DFT results

ZnCuMgSr (R3m, no. 160) / DFT-PBEsol / formation enthalpy -0.1 eV atom⁻¹
PdNb2C (R-3m, no. 166) / SevenNet-0 (machine-learned potential) / formation enthalpy -0.5 eV atom⁻¹
Pt2Ta2Sr (I4/mmm, no. 139) / vdW-DF-C09 (remark: doubtful: it includes the strain energy of another functional's geometry) / formation enthalpy -0.3 eV atom⁻¹
Ti3Ba2O8 (C2/m, no. 12) / DFT (LDA) (remark: doubtful: it includes the strain energy of another functional's geometry) / formation enthalpy -3.4 eV atom⁻¹